Calculated properties

## monoclinic Mo$_4$Y$_2$O$_{15}$(100) surface [P2$_1$/c], terminated by a half-occupied layer of O over O and MoO
DFT-r2SCAN results
filled surface-state level above E$_v$: 0.28 eV
azimuthally averaged tensile surface stress: 0.4 N/m

## Sr2CdWO6 [P21/c], (010) surface, ending in O over O
DFT-r2SCAN results
filled surface-state level above E$_v$: 0.42 eV
unoccupied surface-state position below the conduction band edge: 0.58 eV
azimuthally averaged tensile surface stress: 0.2 N/m

## Ba3Er2Cu2PtO10(100) surface [C2/m], outermost layer ErO2, subsurface O
DFT-r2SCAN results
remark: 4f levels left out
filled surface-state level above E$_v$: 0.49 eV
azimuthally averaged tensile surface stress: -0.2 N/m

## ZnCaSi$_2$O$_6$ clinopyroxene(110) surface, terminated by O over Zn
DFT-r2SCAN results
filled surface-state level above E$_v$: 0.16 eV
unoccupied surface-state position below the conduction band edge: 0.35 eV
azimuthally averaged tensile surface stress: 1.8 N/m

## CsNiBr3 [P63/mmc], (11-20) surface, ending in Br over CsNiBr
r2SCAN+U+rVV10 results
filled surface-state level above E$_v$: 0.45 eV
azimuthally averaged tensile surface stress: -0.1 N/m

## orthorhombic Y2W3O12 [Pbcn], (011) surface, ending in 2 O (out of 3 O) over W (out of WO), O (out of WO), O, O, O, O, O (out of 3 O), O, Y2W2, 6 O, Y2W2, O, 3 O, O, O, O, O, WO, WO, O, O, O, O, 3 O and O
DFT-r2SCAN results
filled surface-state level above E$_v$: 0.51 eV
azimuthally averaged tensile surface stress: 0.5 N/m

## monoclinic Ta$_2$Sm$_2$O$_7$Cl$_2$(010) surface [C2/m], terminated by Ta2Sm2O7Cl2 over Ta2Sm2O7Cl2
DFT-r2SCAN results
remark: 4f levels left out
filled surface-state level above E$_v$: 0.28 eV
unoccupied surface-state position below the conduction band edge: 0.35 eV
azimuthally averaged tensile surface stress: 1.4 N/m

## monoclinic Ba$_3$Cr$_2$O$_8$ (barium chromate(V)) [C2], (001) facet, terminated by Ba over 3 O
r2SCAN+U results
filled surface-state level above E$_v$: 0.28 eV
azimuthally averaged tensile surface stress: 0.6 N/m

## monoclinic Rb$_2$GeB$_4$O$_9$(100) surface [P2$_1$], terminated by O over O
DFT-r2SCAN results
filled surface-state level above E$_v$: 0.45 eV
unoccupied surface-state position below the conduction band edge: 0.20 eV
azimuthally averaged tensile surface stress: 0.5 N/m

## monoclinic Ca$_2$MgSi$_2$O$_7$ (dicalcium magnesium disilicate) [P2$_1$/c], (100) facet, terminated by a half-occupied layer of O over Ca
DFT-r2SCAN results
filled surface-state level above E$_v$: 0.60 eV
unoccupied surface-state position below the conduction band edge: 0.24 eV
azimuthally averaged tensile surface stress: 2.8 N/m

## rhombohedral chromium tribromide(10$\bar{1}$7) surface, terminated by Br over Br, Br, Cr, Br and Cr
r2SCAN+U+rVV10 results
filled surface-state level above E$_v$: 0.28 eV
unoccupied surface-state position below the conduction band edge: 0.37 eV
azimuthally averaged tensile surface stress: 0.0 N/m

## monoclinic RuAlO$_4$(010) surface [P2$_1$/c], terminated by 2 O over AlRu
DFT-r2SCAN results
filled surface-state level above E$_v$: 0.14 eV
azimuthally averaged tensile surface stress: 0.8 N/m

## monoclinic Ga$_2$Ge$_2$O$_7$(001) surface [P2$_1$/c], terminated by a half-occupied layer of O over O
DFT-r2SCAN results
filled surface-state level above E$_v$: 0.98 eV
azimuthally averaged tensile surface stress: 1.3 N/m

## cubic Be$_3$ZnTe$_4$(210) surface [P$\bar{4}$3m], terminated by a half-occupied layer of Be over Te
DFT-r2SCAN results
filled surface-state level above E$_v$: 0.35 eV
unoccupied surface-state position below the conduction band edge: 0.12 eV
azimuthally averaged tensile surface stress: 0.2 N/m

## orthorhombic Mg$_2$OSe(010) surface [Pmmn], terminated by Mg$_2$OSe over Mg$_2$OSe
DFT-r2SCAN results
filled surface-state level above E$_v$: 0.67 eV
unoccupied surface-state position below the conduction band edge: 1.05 eV
azimuthally averaged tensile surface stress: 2.0 N/m

## CsLa(SO4)2 [P21/c], (10-2) surface, ending in 2 O over O
DFT-r2SCAN results
filled surface-state level above E$_v$: 0.32 eV
azimuthally averaged tensile surface stress: 0.6 N/m

## CaAl9ZrO15(BO3) [P63/m], (10-10) surface, ending in 2 O over O and 3 O
DFT-r2SCAN results
filled surface-state level above E$_v$: 1.50 eV
azimuthally averaged tensile surface stress: 5.2 N/m

## orthorhombic Mg$_4$CN$_4$(001) surface [Pnma], terminated by Mg over N
DFT-r2SCAN results
filled surface-state level above E$_v$: 0.12 eV
unoccupied surface-state position below the conduction band edge: 1.46 eV
azimuthally averaged tensile surface stress: -0.3 N/m

## CaMgGe2O6 [C2/c], (110) surface, ending in O over Mg
DFT-r2SCAN results
filled surface-state level above E$_v$: 0.31 eV
azimuthally averaged tensile surface stress: 0.8 N/m

## alpha-strontium cyanamide(010) surface [Pnma], terminated by SrCN$_2$ over SrCN$_2$
DFT-r2SCAN results
filled surface-state level above E$_v$: 0.41 eV
unoccupied surface-state position below the conduction band edge: 0.42 eV
azimuthally averaged tensile surface stress: -0.2 N/m

## tetragonal LiScF$_4$ (lithium scandium tetrafluoride) [I4$_1$/a], (112) facet, terminated by F over F and F
DFT-r2SCAN results
filled surface-state level above E$_v$: 0.39 eV
azimuthally averaged tensile surface stress: 1.7 N/m

## tetragonal AlGaSrTe$_4$(210) surface [P4/nbm], terminated by Te over Te, Te, SrGaAl and Te
r2SCAN+rVV10 results
filled surface-state level above E$_v$: 0.78 eV
azimuthally averaged tensile surface stress: 0.2 N/m

## cubic Zn$_4$B$_6$O$_{12}$Se(100) surface [I$\bar{4}$3m], terminated by a half-occupied layer of B over 2 Zn
DFT-r2SCAN results
filled surface-state level above E$_v$: 1.46 eV
unoccupied surface-state position below the conduction band edge: 0.12 eV
azimuthally averaged tensile surface stress: -1.4 N/m

## orthorhombic Cu$_2$BaO$_3$(111) surface [Cmmm], terminated by O over Cu
DFT-r2SCAN results
filled surface-state level above E$_v$: 0.13 eV
unoccupied surface-state position below the conduction band edge: 0.19 eV
azimuthally averaged tensile surface stress: 0.6 N/m

## monoclinic Li$_2$AlO$_4$B(100) surface [P2$_1$/c], terminated by O over Li
DFT-r2SCAN results
filled surface-state level above E$_v$: 1.01 eV
azimuthally averaged tensile surface stress: -0.9 N/m

## tetragonal Pt$_2$BaS$_3$(100) surface [P4$_1$2$_1$2], terminated by Pt over S
DFT-r2SCAN results
filled surface-state level above E$_v$: 0.15 eV
unoccupied surface-state position below the conduction band edge: 0.99 eV
azimuthally averaged tensile surface stress: 0.0 N/m

## clinopyroxene NaGe$_2$VO$_6$(100) surface, terminated by a half-occupied layer of NaV over O
r2SCAN+U results
filled surface-state level above E$_v$: 0.46 eV
azimuthally averaged tensile surface stress: -3.1 N/m

## monoclinic IrPdSr$_2$O$_6$(31$\bar{1}$) surface [C2/m], terminated by O over O, O and Sr$_2$PdIr
DFT-r2SCAN results
filled surface-state level above E$_v$: 0.24 eV
azimuthally averaged tensile surface stress: 0.4 N/m

## orthorhombic CrScZnS$_4$(110) surface [Imma], terminated by a half-occupied layer of Zn over S
DFT-r2SCAN results
filled surface-state level above E$_v$: 0.22 eV
azimuthally averaged tensile surface stress: 0.4 N/m

## α-PbO2-type tin dioxide(010) surface, terminated by 2 O over Sn
DFT-r2SCAN results
filled surface-state level above E$_v$: 0.36 eV
azimuthally averaged tensile surface stress: 2.3 N/m

## tetragonal In$_2$GeSe(101) surface [I$\bar{4}$2d], terminated by a half-occupied layer of In over Se
r2SCAN+rVV10 results
filled surface-state level above E$_v$: 0.32 eV
azimuthally averaged tensile surface stress: 1.4 N/m

## K3Ho(PO4)2 [P21/m], (10-1) surface, ending in 3 O over K
DFT-r2SCAN results
remark: 4f levels left out
filled surface-state level above E$_v$: 0.25 eV
unoccupied surface-state position below the conduction band edge: 1.18 eV
azimuthally averaged tensile surface stress: 1.1 N/m